{"formula": "reaction Ir(MeCp)(cod)* → Ir(MeCp)* + cod* on Ir(211) precovered with 1.1 (MeCp) per nm²", "case": "1.82 nm² cell, cod: 1,5-cyclooctadiene", "xc": "rev-vdW-DF2", "remark": "DFT didn't follow the whole path", "Ir-C bond length in the transition state (breaking bond) [angstrom]": 2.79, "modulus of the imaginary harmonic frequency of the transition structure on a rigid slab [cm^-1]": 73, "total net Bader charge of the adsorbed species in the TS geometry [e]": -0.50, "ΔZPE‡ (forward) [eV]": -0.13}